orthorhombic Pb2Sn2Se2TeS [Pmm2] was studied in DFT-PBEsol (remark: doubtful: the cell and its end members may not have kept one structure), where its PbSnSeTe–PbSnSeS mixing energy (Pmm2 endmembers as reference) equals 13.22 meV per atom.